Calculated properties

compound, system, functional, remark, non-dissociative adsorption energy (negative if bound) [eV]
"methylated amorphous SiO2 (a model of SiOCH), with 2.8 Si-CH3 and 1.4 OH per nm²", "bis(ethylcyclopentadienyl)ruthenium adsorbed on a full inhibitor layer of butanoic acid (bound by nPrCOOH + OH* → C4H7O2* + H2O; 0.7 per nm²), 1.45 nm² cell", HSE06-D3(BJ)//r2SCAN+rVV10, not checked against measurements; one patch of a glass that a learned potential made; the slab may have a lower form, -0.77
bare Ru(0001), "(cyclopentadienyl)tris(dimethylamido)hafnium adsorbed on a full inhibitor layer of pyridine (bound by pyridine → pyridine*; 2.5 per nm²), 1.57 nm² cell", r2SCAN+rVV10, not checked against measurements, -1.00